| compound | symmetry | theory | formation enthalpy [eV/atom] |
|---|---|---|---|
| RaIr₄S₈ (radium iridium sulfide) | C2/m, monoclinic | r²SCAN | -0.8 |